First-principles data

r2SCAN run on La7Al4Ge6 (space group Cmmm, orthorhombic) finished: enthalpy of formation = -0.82 eV/atom